{"compound": "low-density amorphous InGaZnO4 (5.24 g/cm³)", "system": "O atom (bonded to 1 In, 1 Ga and 1 Zn; 3.63 Å from the defect) at an O vacancy holding one H (charge +1; as H on metal; the missing O was bonded to 2 Ga and 1 Zn; nearest metals Ga at 1.9 Å, Zn at 2.7 Å, Ga at 3.1 Å, Zn at 3.2 Å and Ga at 3.3 Å)", "method": "LAK on r²SCAN geometries", "remark": "such values missed their lab check; a learned potential made the glass", "quadrupole coupling C_Q of ¹⁷O [MHz]": 5.79}